DFT results

r2SCAN meta-GGA gives the trigonal Sc7WN9(2-1-12) surface (#149) an ionization potential of 4.1 eV.

DFT (PBEsol) gives La5Si2HI (I4/mcm) an energy of formation of -0.7 eV per atom.

r2SCAN meta-GGA predicts that the (101) surface of Ta3NbW2Re4 (I4/mmm) has a surface energy of 3.5 J/m².

HSE06 hybrid DFT gives KAgSe (P63/mmc) a calculated least direct gap of 1.13 eV and a calculated band gap with spin-orbit coupling of 1.07 eV.

r2SCAN meta-GGA predicts that trigonal Ni2Si3 (#164) has a density of 5.39 g/cm³, an energy above competing phases of 205 meV/atom, a cohesive energy of 4.86 eV/atom and a states at Fermi level of 0.43 per eV per atom.

r2SCAN+rVV10 gives AgAlGe2S4 (P21/c) a calculated band gap of 2.1 eV.

r2SCAN+U gives orthorhombic NiTi11O24 (#51) an energy of formation of -3.1 eV per atom.

r2SCAN meta-GGA predicts that trigonal GeSiSb2As2 (#156) has a shear modulus of 13 GPa and a Young's modulus of 32 GPa.

r2SCANh predicts that wurtzite-derived BeSiN2 has an energy of formation of -1.4 eV per atom.

DFT (PBEsol) predicts that orthorhombic Sc4Si2N (#55) has a net moment of 0.0 μB per atom.

r2SCAN+U+rVV10 predicts that Rb2Mo3O10 (Pnma) has a bulk modulus of 35 GPa.

HSE06 hybrid DFT gives cubic Bi25BO40 (#195) a calculated band gap of 1.9 eV.

HSE06 hybrid DFT predicts that rhombohedral Y3AlO6 (#148) has a calculated band gap of 6.4 eV.

r2SCAN meta-GGA gives monoclinic CsZnAsO4 (#14) a volume of 18 Å³ per atom.

HSE06 hybrid DFT gives AgBe2InSe4 (I-4) an energy of formation of -0.7 eV per atom.

r2SCAN+rVV10 gives the (010) surface of CsKAgNbS4 (C2/c) (against: InP) a semilocal ionisation energy of 4.63 eV and a semilocal electron affinity of 2.16 eV.

r2SCAN meta-GGA gives the tetragonal FeRh2Zn(110) surface (#123) a surface energy of 2.1 J/m².

r2SCAN meta-GGA predicts that hexagonal Er4Co2NiSi3I (#187) has a bulk modulus of 80 GPa.

r2SCAN meta-GGA predicts that monoclinic HfO2 (P21/c) has a density of 10.10 g/cm³ and a cohesive energy of 7.82 eV/atom. In experiments on it, the density is 10.108 g/cm³ (monoclinic, baddeleyite type, 298 K, X-ray density) and the cohesive energy is 7.81 eV per atom (monoclinic, atomization enthalpy at 298 K, thermochemical cycle).

r2SCAN+U gives triclinic KAg23YNi7F48 (#2) a calculated band gap of 0.2 eV.

r2SCAN meta-GGA gives a dilute O solute in CeSmN2 (R-3m) a heat of solution of O on N's site of -6.53 eV, a heat of solution of O on N's site at saturation of 0.03 eV and a change of volume by one atom of O on N's site of -0.3 Å³.

r2SCAN meta-GGA predicts that PtCd (P4/mmm) has a shear modulus of 54 GPa and a Young's modulus of 145 GPa.

HSE06 hybrid DFT predicts that Bi3Ni2CoO8 (Pmc21) has a calculated least direct gap of 2.60 eV and a density of 8.30 g/cm³.

r2SCAN+rVV10 gives orthorhombic InVO4 (#63) an energy of formation of -2.3 eV per atom.